Calculated properties

With harmonic transition-state theory on RPBE//rev-vdW-DF2, we obtain for the reaction CH3CHCH2* → CH2CHCH2* + H* on Ir(111) a log10 of the forward rate constant in s⁻¹ (200 °C) of 6.5, a log10 of the forward rate constant in s⁻¹ (300 °C) of 7.6, a log10 of the forward rate constant in s⁻¹ (400 °C) of 8.4, a log10 of the backward rate constant in s⁻¹ (300 °C, per site at unit coverages) of 5.1 and a log10 of the reaction probability per collision from the gas (300 °C) of -7.3.